Calculated properties

GeBi4Te7 in P-3m1, Te-site S (site 2 of 4), 1 out of 21 | r2SCAN (remark: doubtful: it includes the strain energy of another functional's geometry) | ΔE_sub: 0.0 eV
HfZr4NbN6 in P3m1, N-site Se (site 6 of 6), 1 out of 18 | TM (remark: doubtful: it includes the strain energy of another functional's geometry) | ΔE_sub: 3.3 eV
Ba2CaAu in P4/mmm, Au-site Zn, 1 out of 8 | HSE06 | ΔE_sub: 1.1 eV
8H-zinc(II) sulfide, Zn-site Nb (site 2 of 4), 1 out of 24 | SevenNet-0 (machine-learned potential) | ΔE_sub: 1.9 eV
Co2HfSi2 in I4/mmm, Li substituting for Hf, 1 in 5 | r²SCAN+SOC | ΔE_sub: 2.1 eV
full-Heusler Co2FeAl, Co-site Zn, 1 out of 16 | HSE06 (remark: doubtful: it includes the strain energy of another functional's geometry) | ΔE_sub: -0.2 eV
cadmium carbodiimide in R-3m, C-site Al, 1 out of 16 | HSE06 (remark: doubtful: it includes the strain energy of another functional's geometry) | ΔE_sub: 3.4 eV
Sr3Ga2Al2 in C2/m, Al-site Tl, 1 out of 8 | mBEEF (remark: doubtful: it includes the strain energy of another functional's geometry) | ΔE_sub: -0.1 eV